Compound & System & Functional & Remark & ¹¹B isotropic HFCC [MHz] & ¹¹B anisotropic hyperfine constant b (A∥ = a + 2b) [MHz] \\
\hline
h-BN & Mg at the B position paired with C at the N position, at the measured lattice, charge +1, spin 1/2, about Cs symmetry, nucleus: B with 3 N at 1.44 Å, 1.44 Å from the atom with the most spin, mean of 2 alike & HSE06 hybrid DFT & in a test radical the isotropic part was over 25% off the all-electron value & -7.98 & 4.48 \\